When CaZn5 [P6/mmm] is calculated with DFT (r2SCAN), the e-ph-limited resistivity at 300 K, minimised over current direction is 9.42 uOhm cm.

We ran r²SCAN+rVV10 on CsRbPdC2 [Pmn21] and found that its formation energy from the elements is -0.02 eV/atom.

When LuAl [Cmcm] is calculated with r²SCAN+rVV10, the magnetic moment per atom is 0.17 μB/atom.

We ran r²SCAN+rVV10 on TlErP2Se6 [P21] and found that its mass per unit volume is 5.88 g cm⁻³ and its E_compound − E_competing phases is -29 meV atom⁻¹.

We ran DFT (r2SCAN) on CaPa2N4 [Fd-3m] (remark: without LO-TO splitting) and found that its highest optical phonon frequency at Γ is 610 cm-1.

When Pb2ThO4 [I4/mmm] is calculated with r²SCAN+rVV10, the magnetic moment per atom is 0.00 μB/atom.

We ran DFT (r2SCAN) on TaSbS2 [P-6m2] and found that its atomic volume is 20.9 Å³ per atom.

When Tl2MgHfS4 [I-42m] is calculated with r²SCAN+rVV10, the DOS effective mass of electrons mde is 0.38 m0, the smallest principal value of the conduction-band effective mass tensor is 0.20 m0, the largest principal value of the conduction-band effective mass tensor is 0.56 m0, the energy separation to the next conduction band at the CBM is 1.24 eV, the DOS effective mass md* for holes is 1.15 m0 and the smallest principal effective mass of holes is 0.62 m0.

We ran optB86b-vdW on Li9Cu4Cl7 [P4/mmm] and found that its atomic volume is 16.0 Å³ per atom.

When LaPdCd [P-62m] is calculated with DFT (r2SCAN), the intraband plasma energy at the r2SCAN level is 3.36 eV, the ρ(300 K) for 8 nm × 8 nm wire from r2SCAN is 42.7 uOhm cm, the phonon-limited resistivity at 77 K from the Ziman formula (r2SCAN) is 11.18 uOhm cm, the r2SCAN phonon-limited TCR at 300 K is 0.34 % per K, the electron momentum relaxation time at 300 K (Drude model) is 8.3 fs and the maximum-to-minimum directional resistivity ratio from the r²SCAN functional is 1.9.

We ran DFT (r2SCAN) on BiTaO4 [P2/c] and found that its conduction-band effective mass is 1.82 m0.

We ran DFT (r2SCAN) on Nb5Sb2Te2 [C2/m] and found that its formation energy from the elements is -0.42 eV/atom.